r2SCAN run on wurtz-stannite FeCu2SiSe4 finished: crystallographic density D_x = 5.18 g/cc, energy above the convex hull of competing phases = 27 meV/atom, cohesive energy (E_coh) = 3.77 eV atom⁻¹
r2SCAN run on Mo4Gd4O11 (Pbam) finished: crystallographic density D_x = 7.94 g/cc, energy above the convex hull of competing phases = -39 meV/atom, cohesive energy (E_coh) = 6.56 eV atom⁻¹
r2SCAN run on chalcopyrite zinc silicon phosphide finished: crystallographic density D_x = 3.42 g/cc, energy above the convex hull of competing phases = -159 meV/atom; vs lab value: density 3.39 g/cm³ (X-ray)
r2SCAN run on In2Mg3S6 (R3) finished: crystallographic density D_x = 3.01 g/cc, energy above the convex hull of competing phases = 55 meV/atom, cohesive energy (E_coh) = 3.73 eV atom⁻¹